Calculated properties

gas-phase abstraction Rh(C2H4)2(acac) + Br → Rh(CH3C(O)CHC(CH2)O)(C2H4)2 + HBr, acac: acetylacetonate
functional: r²SCAN-D4//ωB97X-D3(BJ)
remark: the same calculation in ωB97M-V missed its lab check on activation energies; the saddle lies below the separated products
activation enthalpy ΔH‡ at 298 K for the doublet pathway from isolated reactants: -9.2 kJ/mol